Simulation summary

When anhydrous lithium hydroxide (P4/nmm) is calculated with r²SCAN+rVV10, the shear modulus is 12 GPa and the Young's modulus is 32 GPa.